DFT results

formula  symmetry  case  method  remark  result
lutetium hafnate  C2/m  -  r²SCAN  -  calculated least direct gap 4.86 eV
TiV2ZnC2  P63/mmc  -  r²SCAN  -  shear modulus 116 GPa; Young's modulus 287 GPa
Ga8Li19C48  P-3m1  -  r²SCAN+rVV10  -  volume 10.2 Å³ per atom
Cu6KO8  I4/mmm  -  r²SCAN  -  largest atomic moment 0.38 μB; magnetisation 0.00 T; size of the spin polarisation at Fermi level 0.00 %; lead of parallel spins over the best other order -9 meV per magnetic atom
In13Sr19  P4/m  (001)-oriented surface  RPBE  -  adsorption energy of whole NH3 in RPBE -0.52 eV
In24Ra28OSe19  Cm  -  r²SCAN+rVV10  -  net magnetic moment 0.00 μB per atom
Sb4TeSe5  P21/c  -  r²SCAN+rVV10  -  volume 29.8 Å³ per atom
W2Rb3Si2N8  P-4m2  -  r²SCAN  the magnetic order is undecided  largest atomic moment 0.11 μB; magnetisation 0.04 T; size of the spin polarisation at Fermi level 39 %; lead of parallel spins over the best other order 1 meV per magnetic atom